RPBE predicts that D022 TaAl3 (I4/mmm) has a density of electronic states g(E) within roughly 0.2 eV on either side of the Fermi level of 0.156 states/eV per atom and an average vF of 3.483 10⁵ m/s.

DFT-LDA predicts that epsilon-tantalum nitride(10-10) surface (P-62m) (film thickness 16.5 Å) has a density of electronic states g(E) within roughly 0.2 eV on either side of the Fermi level of 0.234 states/eV per atom.

GGA-PBE predicts that the (110) surface of B2 ScRu (Pm-3m) (4.5 Å film) has a density of electronic states g(E) within roughly 0.2 eV on either side of the Fermi level of 1.647 states/eV per atom.

r²SCAN gives LaMnSi2(001) surface (Cmcm) (film thickness 4.0 Å) a density of electronic states g(E) within roughly 0.2 eV on either side of the Fermi level of 0.482 states/eV per atom, a spin polarization around the Fermi energy of -18.09 % and a maximum local spin moment of 3.734 Bohr magnetons.

PBE+D3(BJ) gives CrB-type calcium monosilicide(001) surface (film thickness 7.7 Å) a density of electronic states g(E) within roughly 0.2 eV on either side of the Fermi level of 0.465 states/eV per atom.

PW91 gives Au3CuSn4 (C2/m) a density of electronic states g(E) within roughly 0.2 eV on either side of the Fermi level of 0.353 states/eV per atom.

RPBE predicts that WC-type niobium nitride(11-20) surface (P-6m2) (film thickness 14.8 Å) has a density of electronic states g(E) within roughly 0.2 eV on either side of the Fermi level of 0.352 states/eV per atom.

GGA-PBEsol predicts that RuRhCoAl3 (Amm2) has a density of electronic states g(E) within roughly 0.2 eV on either side of the Fermi level of 0.280 states/eV per atom.

DFT-LDA predicts that the (110) surface of RuTi (Pm-3m) (10.7 Å film) has a density of electronic states g(E) within roughly 0.2 eV on either side of the Fermi level of 0.673 states/eV per atom.

DFT-LDA predicts that a thin film exposing the (001) face of silver (Ag) (thickness ~12 Å, Cu replacing the outermost Ag atoms) has a density of electronic states g(E) within roughly 0.2 eV on either side of the Fermi level of 0.284 states/eV per atom.

GGA-PBEsol predicts that MnP-type palladium monosilicide has a density of electronic states g(E) within roughly 0.2 eV on either side of the Fermi level of 0.233 states/eV per atom.

DFT-LDA gives ordered Zr0.5Ti0.5Ge(11-20) surface (P-6m2) (film thickness 7.9 Å) a density of electronic states g(E) within roughly 0.2 eV on either side of the Fermi level of 0.659 states/eV per atom.